- Ir3Cr (space group #221): r2SCAN average phonon frequency of the Cr atoms 229 cm^-1, average phonon frequency of the Ir atoms 145 cm^-1
- AlNaI4 (space group #62): r2SCAN+rVV10 average phonon frequency of the Na atoms 108 cm^-1, average phonon frequency of the Al atoms 306 cm^-1, average phonon frequency of the I atoms 69 cm^-1
- Ir2O2F3 (space group C2/c): r2SCAN mean vibrational frequency 363 cm^-1, first-moment Debye temperature 696 K, largest frequency gap in the phonon band structure 89 cm^-1, zero-point energy correction 67.5 meV atom⁻¹, mass-specific isochoric heat capacity at 298 K 0.280 J/(g K)
- La2MoSiO8 (space group P21/c): r2SCAN average phonon frequency of the La atoms 129 cm^-1, average phonon frequency of the Mo atoms 285 cm^-1, average phonon frequency of the Si atoms 573 cm^-1, average phonon frequency of the O atoms 442 cm^-1